An O atom (bonded to 1 In, 1 Ga and 1 Zn at 1.89 to 2.07 Å) in a-In–Ga–Zn–O with cation ratio In:Ga:Zn = 2:3:1 (defect-free, quenched sample 5) was studied in LAK on r2SCAN geometries (remark: such values missed their lab check; a learned potential made the glass), where its ¹⁷O quadrupole coupling C_Q (eQV_zz/h) equals 4.45 MHz.